{"compound": "rhombohedral SrAu6Al", "space_group": "R-3m, No. 166", "method": "r²SCAN", "worst-axis resistivity scaling figure of merit ρ0 × λ [×10⁻¹⁶ Ω m²]": 86.8}
{"compound": "TaNb2S6", "space_group": "C2/m", "method": "r2SCAN+rVV10", "worst-axis resistivity scaling figure of merit ρ0 × λ [×10⁻¹⁶ Ω m²]": 192}
{"compound": "monoclinic IrNb3S8", "space_group": "C2/m, No. 12", "method": "r2SCAN+rVV10", "worst-axis resistivity scaling figure of merit ρ0 × λ [×10⁻¹⁶ Ω m²]": 170}
{"compound": "monoclinic Ca3Ga2Sn4", "space_group": "C2/m, No. 12", "method": "r²SCAN", "worst-axis resistivity scaling figure of merit ρ0 × λ [×10⁻¹⁶ Ω m²]": 48.7}
{"compound": "tetragonal Hf2FeNi", "space_group": "P4/mmm, No. 123", "method": "r²SCAN", "worst-axis resistivity scaling figure of merit ρ0 × λ [×10⁻¹⁶ Ω m²]": 10.9, "charge-current spin polarization Pj [%]": 39}
{"compound": "orthorhombic ErNi5Si3", "space_group": "Pnma, No. 62", "method": "r²SCAN", "worst-axis resistivity scaling figure of merit ρ0 × λ [×10⁻¹⁶ Ω m²]": 37.4}
{"compound": "tetragonal PaAgSbN", "space_group": "P4/nmm, No. 129", "method": "r²SCAN", "worst-axis resistivity scaling figure of merit ρ0 × λ [×10⁻¹⁶ Ω m²]": 418}
{"compound": "hexagonal Sc2NiP2", "space_group": "P63/mmc, No. 194", "method": "r²SCAN", "worst-axis resistivity scaling figure of merit ρ0 × λ [×10⁻¹⁶ Ω m²]": 59.3}
{"compound": "tetragonal Ba2MgAg2", "space_group": "P4/mbm, No. 127", "method": "r²SCAN", "worst-axis resistivity scaling figure of merit ρ0 × λ [×10⁻¹⁶ Ω m²]": 23.9}
{"compound": "LaPd8In2", "space_group": "C2/m", "method": "r²SCAN", "worst-axis resistivity scaling figure of merit ρ0 × λ [×10⁻¹⁶ Ω m²]": 21.9}
{"compound": "hexagonal Ti3Rh2Ga3", "space_group": "P-62m, No. 189", "method": "r²SCAN", "worst-axis resistivity scaling figure of merit ρ0 × λ [×10⁻¹⁶ Ω m²]": 36.9}
{"compound": "RhAg2Au8", "space_group": "C2/m", "method": "r²SCAN", "worst-axis resistivity scaling figure of merit ρ0 × λ [×10⁻¹⁶ Ω m²]": 17.2}
{"compound": "Mg6CoSn2", "space_group": "P-62m", "method": "r²SCAN", "worst-axis resistivity scaling figure of merit ρ0 × λ [×10⁻¹⁶ Ω m²]": 22.8}
{"compound": "orthorhombic ScAlSi", "space_group": "Pnma, No. 62", "method": "r²SCAN", "worst-axis resistivity scaling figure of merit ρ0 × λ [×10⁻¹⁶ Ω m²]": 35.7}
{"compound": "hexagonal BaGaSi", "space_group": "P63/mmc, No. 194", "method": "r²SCAN", "worst-axis resistivity scaling figure of merit ρ0 × λ [×10⁻¹⁶ Ω m²]": 59.7}
{"compound": "monoclinic Ti4Au2Zn5", "space_group": "P2/m, No. 10", "method": "r²SCAN", "worst-axis resistivity scaling figure of merit ρ0 × λ [×10⁻¹⁶ Ω m²]": 36.2, "charge-current spin polarization Pj [%]": 3}